First-principles data

[DFT (r2SCAN)] Sc2AgAl3 (No. 187) (remark: metallic, and in good metals electrons carry most of the heat): B/G ratio = 1.48, longitudinal wave velocity = 6.39 km/s, shear wave velocity = 3.81 km/s, Debye velocity = 4.22 km/s, Debye temperature θ_D = 475 K, minimum phonon thermal conductivity = 1.1 W/(m·K)
[DFT (r2SCAN)] Ba3In2Sn4 (No. 12) (remark: metallic, and in good metals electrons carry most of the heat): B/G ratio = 1.72, longitudinal wave velocity = 3.25 km/s, shear wave velocity = 1.86 km/s, Debye velocity = 2.06 km/s, Debye temperature θ_D = 189 K, minimum phonon thermal conductivity = 0.37 W/(m·K)